Simulation summary

With MACE-MPA-0+D3(BJ) (machine-learned potential), we obtain for zinc mercury tungsten oxide (ZnHg3W2O8) in P1, No. 1 a bulk modulus K of 44 GPa.
Calculations on AgSb3O6 in P2/m with r2SCAN meta-GGA yield a volume per atom of 15.4 A^3/atom.
With r2SCAN meta-GGA, we obtain for Ag2ZnSiS2TeSe in Cm a mean bond length at the Se site for 4-fold coordination of 2.521 Å and a mean bond length at the Te site for 4-fold coordination of 2.686 Å.
Calculations on As1 Ni1 Te1 in Pmn21, No. 31 with DFT-LDA yield a volume per atom of 18.5 A^3/atom.
Calculations on intermetallic Sc4AuIn3 in P4/mmm, No. 123 with PET-MAD-S 1.6 (machine-learned potential) yield a bulk modulus K of 65 GPa.
With r2SCAN meta-GGA, we obtain for RbTlBa2Br6 in R3 a mass density of 3.927 g/cm^3, a mean nearest-neighbour distance of 3.240 Å, an a of 8.449 Å, a unit cell dimension c of 21.42 Å and a mean distance d_avg of the 6 nearest atoms from the Rb site of 3.469 Å.
With DFT-LDA, we obtain for Ga2 Se2 Te1 in R3m, No. 160 (on the lattice of Sb2Se2Te) a DOS near EF (about ±0.2 eV) of 0.528 states/eV per atom.
With MACE-MPA-0 (machine-learned potential), we obtain for Ge1 Pb1 Te4 in I422, No. 97 (+1% biaxial strain in the (001) plane) an E(ε) − E(0) of 1.301 meV atom⁻¹ and a mean in-plane stress (negative in compression) of 0.662 GPa.
With DFT (PBEsol), we obtain for intermetallic K2MgCdBi2 in P-4m2, No. 115 an E_f of -0.41 eV atom⁻¹.
With BLYP, we obtain for C1 Si3 in C2/m, No. 12 a DOS near EF (about ±0.2 eV) of 0.146 states/eV per atom.
Calculations on Co1 Ir3 S4 Sb4 in R3, No. 146 with SevenNet-0 (machine-learned potential) yield a C44 of 37.40 GPa, a Poisson's ratio (Hill) of 0.361, a longitudinal sound velocity vl (polycrystalline) of 4.207 km/s, an isotropic aggregate VS of 1.959 km/s and a θD from elastic constants of 248.7 K.
With DD-RSH-CAM, we obtain for O2 S2 Sb4 Se1 Te1 in Cm, No. 8 (-2% uniaxial strain along [010]) a computed smallest valence-to-conduction band gap at the same k-point of 1.161 eV.
With Hartree-Fock, we obtain for Na2HgBr2Cl2 in Cmmm a computed bandgap of 9.76 eV.
Calculations on potassium chromium oxide (K2CrO2) in P-3m1, No. 164 with HSE06 hybrid DFT yield a volume per atom of 18.9 A^3/atom.
With LDA (VWN), we obtain for rock-salt HfN in Fm-3m (+2.4% uniaxial strain along [111], other dimensions held) a DOS near EF (about ±0.2 eV) of 0.314 states/eV per atom and a mean Fermi velocity ⟨vF⟩ of 10.49 10⁵ m/s.
With SG4, we obtain for As2 Ga1 In5 Sb4 in P3m1, No. 156 an E_f of -0.02 eV atom⁻¹.